First-principles data

tetragonal-phase SrTiO3(001), SrO-terminated and hydroxylated (3.3 Sr–OH–Sr bridges and 3.3 lattice OH per nm²), etch step *Sr + *OH + HF(g) + HF(g) → *Sr-F + HF(g) + H2O(g) (HF turning OH into H2O, with a second HF as the proton's relay, with its F going to Sr), simulation cell with a 1.21 nm² cross-section parallel to the surface by RPBE//r²SCAN+rVV10 (remark: not checked against measurements; a better way to the gas may need less; other bonds change too; the surface is metastable, as it has a lower form) → total desorption energy of both gaseous products 1.72 eV